First-principles data

hybrid DFT (HSE06) gives iron incorporated on the silicon sublattice in zinc-blende SiGe (an ordered alloy, charge 0, spin 2, about C3v symmetry, nucleus: Fe with 4 Ge at 2.42 to 2.47 Å, part of the defect and with the most spin) (remark: transition-metal guests' couplings missed their lab check; the orbital term is left out, and may be large) a ⁵⁷Fe hyperfine coupling constant A<sub>1</sub> (principal values A<sub>1</sub>, A<sub>2</sub>, A<sub>3</sub> in order of increasing magnitude) of -5.73 MHz, a ⁵⁷Fe hyperfine principal value of intermediate magnitude of -5.73 MHz, a ⁵⁷Fe hyperfine A-tensor principal value (largest in magnitude) of -8.56 MHz and a core-electron contribution to the iron-57 contact hyperfine constant of -28.5 MHz.